First-principles data

compound & method & remark & TS Si···C distance (bond cleavage) [angstrom] & abs(ν$_{imag}$) at the TS, rigid slab [cm^-1] & net adsorbate charge at the transition state from Bader analysis [e] & E$_{ZPE}$(TS) − E$_{ZPE}$(IS) [eV] \\
\hline
reaction Si(CH3)3(N(C(CH3)(NCH3))(CH3))* → Si(CH3)2(N(C(CH3)(NCH3))(CH3))* + CH3* on Cu(111) & rev-vdW-DF2 & - & 2.31 & 220 & -0.06 & -0.02 \\
formation of adsorbed Cp and SiH$_{3}$ from adsorbed cyclo[CH(SiH$_{3}$)CHCHCHCH] on silicon-terminated C49-TiSi$_{2}$(021) (axis convention a < c < b) & rev-vdW-DF2 & the barrier may be too low, as DFT didn't follow the whole path & 2.77 & 222 & -2.17 & -0.08 \\